orthorhombic LuSeO<sub>3</sub>Cl(010) (space group Pnma, No. 62) (10.2 Å thick film) was studied in HISS, where its VBM depth below vacuum equals 8.9 eV.
trigonal MgCd<sub>2</sub>Se<sub>3</sub>(10-10) (space group P-3m1, No. 164) (13.7 Å thick film) was studied in HSEsol, where its VBM depth below vacuum equals 6.3 eV.
tetragonal SrCu<sub>2</sub>SiS<sub>4</sub>(100) (space group I-42m, No. 121) (12.3 Å thick film) was studied in HSE06 hybrid DFT, where its VBM depth below vacuum equals 5.6 eV.
Within HSE06 hybrid DFT, a sheet of Hf3Ti2S10 is found to have a VBM depth below vacuum of 6.8 eV.
The (100) surface of Li3NbO4 (space group I4/mmm) (6.1 Å film) was studied in HSE06 hybrid DFT, where its VBM depth below vacuum equals 7.1 eV.
Within r2SCAN meta-GGA, the (010) surface of Li2UTe3 (space group C2/m, no. 12) (12.7 Å film) is found to have a VBM depth below vacuum of 4.8 eV.
orthorhombic BeZnTe<sub>2</sub>(010) (space group Pmc2<sub>1</sub>, No. 26) (7.1 Å thick film) was studied in HSE06 hybrid DFT, where its VBM depth below vacuum equals 5.7 eV.
A two-dimensional (2D) nanosheet of monoclinic LiZnCl<sub>3</sub> (space group C2/m, No. 12) (thickness 1 layer) was studied in optPBE-vdW, where its VBM depth below vacuum equals 8.1 eV.